Simulation summary

* amorphous ternary oxide containing indium and zinc in a mole ratio of 1 to 3, Zn atom (with a share of the trapped electrons; neighbours O at 1.99, 2.04 and 2.05 Å; nearest metal Zn at 2.37 Å; 2.03 Å from the defect) at interstitial H (charge -1; as a hydroxyl; nearest metals Zn at 2.0 Å, Zn at 2.2 Å, Zn at 2.6 Å, In at 2.6 Å and Zn at 2.7 Å): r2SCAN (remark: such values missed their lab check; a learned potential made the glass; it may ionize in a larger cell; metals trap two of the electrons, and in HSE06 such forms are almost never as stable as charge +1) zinc-67 quadrupolar coupling C_Q 17.4 MHz, quadrupole asymmetry parameter η 0.33
* a-InGaZnO₄ (low density, 4.75 g/cc), Zn atom (bonded to 5 O; to 4 O without the defect; 2.38 Å from the defect) at an O vacancy holding two H (charge +2; as one H on metal and a hydroxyl; the missing O was bonded to 2 In, 1 Ga and 1 Zn; nearest metals Zn at 2.0 Å, Ga at 2.1 Å, In at 2.6 Å, In at 2.7 Å and Ga at 3.3 Å): HSE06 on r2SCAN geometries (remark: such values missed their lab check; a learned potential made the glass) zinc-67 quadrupolar coupling C_Q -21.2 MHz
* amorphous indium gallium zinc oxide with an atomic ratio of In:Ga:Zn = 10:1:1, Zn atom (bonded to 4 O at 1.90 to 2.01 Å), defect-free, quenched sample 1: r2SCAN (remark: such values missed their lab check; a learned potential made the glass; the sign means little, as η is near 1) zinc-67 quadrupolar coupling C_Q 17.9 MHz, quadrupole asymmetry parameter η 0.99
* amorphous In-Ga-Zn oxide (In:Ga:Zn = 5:1:6), Zn atom (bonded to 5 O at 1.96 to 2.17 Å), defect-free, quenched sample 3: HSE06 on r2SCAN geometries (remark: such values missed their lab check; a learned potential made the glass; the sign means little, as η is near 1) zinc-67 quadrupolar coupling C_Q -26.4 MHz
* amorphous indium gallium zinc oxide with an atomic ratio of In:Ga:Zn = 2:1:2, Zn atom (bonded to 4 O; 3.84 Å from the defect) at interstitial H (charge -1; as H on metal; nearest metals Zn at 1.5 Å, Zn at 1.9 Å, Zn at 2.3 Å, In at 2.7 Å and Zn at 3.3 Å): HSE06 on r2SCAN geometries (remark: such values missed their lab check; a learned potential made the glass; usually not the lowest form at this charge; includes a lasting rearrangement of the glass) zinc-67 quadrupolar coupling C_Q 28.9 MHz
* amorphous In-Ga-Zn oxide (In:Ga:Zn = 1:1:2), Zn atom (bonded to 3 O; to 4 O without the defect; 1.65 Å from the defect) at an O vacancy (charge 0; the missing O was bonded to 1 Ga and 2 Zn; nearest metals Ga at 1.5 Å, Zn at 1.6 Å, Zn at 1.7 Å, Zn at 3.2 Å and Ga at 3.3 Å): r2SCAN (remark: such values missed their lab check; a learned potential made the glass) zinc-67 quadrupolar coupling C_Q 16.9 MHz, quadrupole asymmetry parameter η 0.28
* amorphous Ga-Zn oxide (Ga:Zn = 1:5), Zn atom (bonded to 4 O; 3.80 Å from the defect) at interstitial H (charge -1; as H on metal; nearest metals Zn at 1.6 Å, Zn at 1.7 Å, Zn at 3.2 Å, Zn at 3.2 Å and Zn at 3.2 Å): LAK on r2SCAN geometries (remark: such values missed their lab check; a learned potential made the glass; usually not the lowest form at this charge) zinc-67 quadrupolar coupling C_Q 22.3 MHz
* amorphous indium gallium zinc oxide with an atomic ratio of In:Ga:Zn = 1:3:2, Zn atom (bonded to 4 O at 1.91 to 2.11 Å), defect-free, quenched sample 4: LAK on r2SCAN geometries (remark: such values missed their lab check; a learned potential made the glass) zinc-67 quadrupolar coupling C_Q 23.7 MHz
* amorphous ternary oxide containing gallium and zinc in a mole ratio of 1 to 2, Zn atom (bonded to 4 O; 3.94 Å from the defect) at interstitial H (charge -1; as a hydroxyl; nearest metals Zn at 2.3 Å, Zn at 2.4 Å, Ga at 2.6 Å, Ga at 2.6 Å and Ga at 2.9 Å): LAK on r2SCAN geometries (remark: such values missed their lab check; a learned potential made the glass; metals trap two of the electrons, and in HSE06 such forms are almost never as stable as charge +1) zinc-67 quadrupolar coupling C_Q 31.2 MHz
* amorphous indium gallium zinc oxide with an atomic ratio of In:Ga:Zn = 3:1:2, Zn atom (bonded to 4 O; 2.65 Å from the defect) at interstitial H (charge -1; as a hydroxyl; nearest metals Zn at 2.5 Å, Ga at 2.6 Å, Zn at 2.6 Å, Zn at 2.6 Å and In at 2.7 Å): r2SCAN (remark: such values missed their lab check; a learned potential made the glass; it may ionize in a larger cell; metals trap two of the electrons, and in HSE06 such forms are almost never as stable as charge +1; includes a lasting rearrangement of the glass) zinc-67 quadrupolar coupling C_Q 14.3 MHz, quadrupole asymmetry parameter η 0.42
* amorphous ternary oxide containing indium and zinc in a mole ratio of 2 to 1, Zn atom (bonded to 4 O; 3.49 Å from the defect) at an O vacancy holding two H (charge +2; as one H on metal and a hydroxyl; the missing O was bonded to 2 In and 2 Zn; nearest metals In at 2.0 Å, Zn at 2.1 Å, In at 2.7 Å, Zn at 3.3 Å and Zn at 3.4 Å): r2SCAN (remark: such values missed their lab check; a learned potential made the glass) zinc-67 quadrupolar coupling C_Q -24.0 MHz, quadrupole asymmetry parameter η 0.47
* amorphous indium gallium zinc oxide with an atomic ratio of In:Ga:Zn = 1:3:6, Zn atom (bonded to 4 O; 3.80 Å from the defect) at an O vacancy holding one H (charge +1; as H on metal; the missing O was bonded to 1 In and 2 Zn; nearest metals Zn at 1.9 Å, In at 2.1 Å, Zn at 2.4 Å, Zn at 3.0 Å and Zn at 3.0 Å): LAK on r2SCAN geometries (remark: such values missed their lab check; a learned potential made the glass) zinc-67 quadrupolar coupling C_Q 14.9 MHz
* amorphous ternary oxide containing indium and zinc in a mole ratio of 1 to 1, Zn atom (bonded to 4 O; 3.04 Å from the defect) at interstitial H (charge -1; as a hydroxyl; nearest metals In at 2.3 Å, In at 2.7 Å, Zn at 2.8 Å, In at 2.8 Å and Zn at 3.0 Å): LAK on r2SCAN geometries (remark: such values missed their lab check; a learned potential made the glass; it may ionize in a larger cell; metals trap two of the electrons, and in HSE06 such forms are almost never as stable as charge +1; includes a lasting rearrangement of the glass) zinc-67 quadrupolar coupling C_Q 23.5 MHz
* amorphous indium gallium zinc oxide with an atomic ratio of In:Ga:Zn = 1:4:1, Zn atom (bonded to 4 O at 1.97 to 2.02 Å), defect-free, quenched sample 2: r2SCAN (remark: such values missed their lab check; a learned potential made the glass) zinc-67 quadrupolar coupling C_Q 18.6 MHz, quadrupole asymmetry parameter η 0.59
* amorphous indium gallium zinc oxide with an atomic ratio of In:Ga:Zn = 2:1:1, Zn atom (bonded to 3 O; to 4 O without the defect; 2.49 Å from the defect) at an O vacancy holding one H (charge +1; as H on metal; the missing O was bonded to 2 In and 2 Zn; nearest metals Zn at 2.0 Å, In at 2.2 Å, In at 2.2 Å, Zn at 2.5 Å and Zn at 3.5 Å): r2SCAN (remark: such values missed their lab check; a learned potential made the glass) zinc-67 quadrupolar coupling C_Q 58.5 MHz, quadrupole asymmetry parameter η 0.07
* amorphous ternary oxide containing indium and zinc in a mole ratio of 1 to 5, Zn atom (bonded to 4 O; 2.82 Å from the defect) at interstitial H (charge -1; as a hydroxyl; nearest metals Zn at 2.4 Å, Zn at 2.4 Å, Zn at 2.6 Å, Zn at 2.8 Å and Zn at 2.9 Å): r2SCAN (remark: such values missed their lab check; a learned potential made the glass; it may ionize in a larger cell; metals trap two of the electrons, and in HSE06 such forms are almost never as stable as charge +1; includes a lasting rearrangement of the glass) zinc-67 quadrupolar coupling C_Q 10.4 MHz, quadrupole asymmetry parameter η 0.14
* amorphous indium gallium zinc oxide with an atomic ratio of In:Ga:Zn = 2:1:3, Zn atom (bonded to 5 O; 3.66 Å from the defect) at an O vacancy holding one H (charge -1; as H on metal; the missing O was bonded to 2 In and 2 Zn; nearest metals Zn at 1.9 Å, In at 1.9 Å, Zn at 2.3 Å, In at 2.6 Å and Zn at 3.7 Å): LAK on r2SCAN geometries (remark: such values missed their lab check; a learned potential made the glass; it may ionize in a larger cell; metals trap two of the electrons, and in HSE06 such forms are almost never as stable as charge +1) zinc-67 quadrupolar coupling C_Q 15.1 MHz
* amorphous indium gallium zinc oxide with an atomic ratio of In:Ga:Zn = 1:1:4, Zn atom (bonded to 4 O; 2.47 Å from the defect) at interstitial H (charge +1; as a hydroxyl; nearest metals Zn at 2.3 Å, Zn at 2.4 Å, Zn at 2.5 Å, Zn at 2.6 Å and In at 2.7 Å): HSE06 on r2SCAN geometries (remark: such values missed their lab check; a learned potential made the glass) zinc-67 quadrupolar coupling C_Q -18.7 MHz
* amorphous indium gallium zinc oxide with an atomic ratio of In:Ga:Zn = 1:2:1, Zn atom (bonded to 5 O; 3.47 Å from the defect) at an O vacancy (charge +2; the missing O was bonded to 2 Ga and 1 Zn; nearest metals Zn at 2.2 Å, Ga at 2.3 Å, Ga at 2.6 Å, Zn at 3.3 Å and Zn at 3.5 Å): HSE06 on r2SCAN geometries (remark: such values missed their lab check; a learned potential made the glass) zinc-67 quadrupolar coupling C_Q 16.0 MHz
* amorphous ternary oxide containing gallium and zinc in a mole ratio of 5 to 1, Zn atom (bonded to 4 O; 3.85 Å from the defect) at interstitial H (charge -1; as a hydroxyl; nearest metals Zn at 2.4 Å, Ga at 2.4 Å, Ga at 2.9 Å, Ga at 3.1 Å and Ga at 3.6 Å): HSE06 on r2SCAN geometries (remark: such values missed their lab check; a learned potential made the glass; metals trap two of the electrons, and in HSE06 such forms are almost never as stable as charge +1; includes a lasting rearrangement of the glass) zinc-67 quadrupolar coupling C_Q -20.9 MHz
* amorphous indium gallium zinc oxide with an atomic ratio of In:Ga:Zn = 4:2:3, Zn atom (bonded to 5 O; 3.33 Å from the defect) at interstitial H (charge -1; as H on metal; nearest metals Ga at 1.6 Å, Zn at 2.0 Å, In at 2.7 Å, Zn at 3.0 Å and Zn at 3.3 Å): HSE06 on r2SCAN geometries (remark: such values missed their lab check; a learned potential made the glass; usually not the lowest form at this charge) zinc-67 quadrupolar coupling C_Q -23.1 MHz
* amorphous indium gallium zinc oxide with an atomic ratio of In:Ga:Zn = 3:2:1, Zn atom (bonded to 4 O; to 5 O without the defect; 2.44 Å from the defect) at interstitial H (charge -1; as H on metal; nearest metals Ga at 1.8 Å, In at 2.0 Å, Zn at 2.4 Å, In at 2.5 Å and Ga at 2.8 Å): LAK on r2SCAN geometries (remark: such values missed their lab check; a learned potential made the glass; usually not the lowest form at this charge; includes a lasting rearrangement of the glass) zinc-67 quadrupolar coupling C_Q -20.6 MHz
* amorphous ternary oxide containing indium and zinc in a mole ratio of 1 to 2, Zn atom (neighbours O at 1.91, 1.91 and 1.95 Å; H at 1.83 Å; nearest metal In at 3.00 Å; 1.83 Å from the defect) at an O vacancy holding one H (charge +1; as H on metal; the missing O was bonded to 2 In and 2 Zn; nearest metals Zn at 1.9 Å, In at 2.1 Å, In at 2.3 Å, Zn at 2.9 Å and Zn at 3.5 Å): r2SCAN (remark: such values missed their lab check; a learned potential made the glass) zinc-67 quadrupolar coupling C_Q 27.6 MHz, quadrupole asymmetry parameter η 0.53